Task: estimate the r2SCAN+rVV10 result for Ca2Ni3O8 (C2/m).
Answer: formation enthalpy -1.75 eV per atom

Task: estimate the GGA-PBEsol result for an As dopant on a P site in BaIr8P4 (P-1) (substitution level 1/8).
Answer: substitutional energy 1.09 eV

Task: estimate the HISS+SOC result for Na2PdS2 (Cmc21).
Answer: calculated max. energy gap near EF 2.593 eV and calculated E_LUMO − E_HOMO 2.593 eV

Q: What does GGA-PBEsol give for a Se dopant on an O site (next to 1 Si) in HfTi2SiO8 (P2) (substitution level 1/16)?
A: The calculated max. energy gap near EF is 1.865 eV and the calculated E_LUMO − E_HOMO is 1.865 eV.

Task: estimate the AM05 result for the MgCd2Zn3S6 (10-10) surface (P31m) (film 5.9 angstroms in thickness) (remark: doubtful: it includes the strain energy of another functional's geometry).
Answer: specific surface energy 0.41 J m-2

Task: estimate the PET-MAD-S 1.6 (machine-learned potential) result for the (100) surface of Cu3Ge (I4/mmm) (7.3 Å film).
Answer: specific surface energy 1.32 J m-2

Q: What does r²SCAN give for the Sc3MnC3 (001) surface (Cmcm) (film 4.7 angstroms in thickness)?
A: The mean NN distance is 1.980 Å, the film thickness (nucleus to nucleus) is 2.450 Å and the shortest interatomic distance is 1.769 Å.

Q: What does SCAN+rVV10 give for the Rb2AgNbSe4 (100) surface (Fddd) (film 4.5 angstroms in thickness)?
A: The work function φ is 3.63 eV.

Q: What does HSE06 give for the LaAgOSe (100) surface (P4/nmm) (film 6.1 angstroms in thickness)?
A: The calculated lowest direct bandgap is 1.425 eV.

Q: What does PBEsol+DMFT give for Ni2Al3 (I4/mmm)?
A: The largest long-lived d-shell local moment in the paramagnetic state is 0.021 μ_B, the largest instantaneous d-shell magnetic moment is 0.928 μ_B and the m*/m_band is 1.106.

Q: What does r²SCAN give for CaPb2Te3 (P-3m1)?
A: The harmonic average of the effective mass of holes over crystal directions is 0.208 m0.

Q: What does HSE06+D3 give for In3GaTeSe3 (Pm)?
A: The mean atomic volume is 30.4 Å3/atom.

Task: estimate the M06-2X result for Ag2CdSnTe3Se (Cm).
Answer: onset of the high-absorption region (α ≥ 10/μm) 3.352 eV, optical reflectivity at a wavelength of 589 nm 19.75 %, index of refraction n for 589 nm light 2.600, extinction coefficient k at 589 nm 0.000, index of refraction n for 193 nm light 2.913 and extinction coefficient k at 193 nm 1.224

Task: estimate the HSE06 result for a Se dopant on an O site (4-fold site) in Pb3O4 (trilead tetraoxide) (Pbam) (substitution level 1/16).
Answer: a-axis length 7.572 Å, lattice constant b 10.27 Å, unit-cell edge length c 3.473 Å, mean dopant–neighbour distance over the 4 closest atoms 2.881 Å and lattice volume change on a per-atom basis 9.957 %

Task: estimate the optPBE-vdW result for a free-standing 2D crystal of TiS2 (titanium disulphide) (P63mc) (2-layer).
Answer: ionization energy 6.02 eV

Task: estimate the MACE-MPA-0 (machine-learned potential) result for In2Ga5GeP2Sb6 (Cm) (mid pair).
Answer: energy of the pair relative to the two isolated defects 0.000 eV

Q: What does r²SCAN give for the Bi2InS4Cl (010) surface (C2/m) (film 3.9 angstroms in thickness)?
A: The electron affinity is 4.04 eV.

Task: estimate the r²SCAN result for the Al2SiTe (110) surface (I-42d) (film 10.5 angstroms in thickness).
Answer: specific surface energy 0.74 J m-2

Task: estimate the HISS+SOC result for Ta2NiGe (P21/m).
Answer: DOS within ~0.2 eV of EF 0.518 states/eV per atom

Q: What does HSE06 give for the Nb4AgSnC2 (11-20) surface (P-6m2) (film 6.3 angstroms in thickness)?
A: The DOS within ~0.2 eV of EF is 0.457 states/eV per atom.

Q: What does GGA-PBEsol give for an I dopant on a S site (site 3 of 3) in Cu2SiS3 (Fdd2) (substitution level 1/12)?
A: The substitutional energy is 1.98 eV.

Q: What does GGA-PBEsol give for a neutral Ba vacancy in Ba2Au4In3Sb (P-4m2) (periodic cell with 30 atoms) (remark: doubtful: it relaxed to a cell whose proportions differ from the given one's by over 8%)?
A: The DOS within ~0.4 eV of EF is 0.509 states/eV per atom.

Q: What does HSE12s give for ordered MnP0.25As0.75 (Pm)?
A: The net spin moment is 1.70 μB per atom.

Q: What does r2SCAN+rVV10 give for a free-standing 2D crystal of AuSb2S2 (P21/m) (1L nanosheet) (remark: doubtful: the k-mesh, or the interpolation on it, may be too coarse)?
A: The DOS within ~0.2 eV of EF is 0.203 states/eV per atom.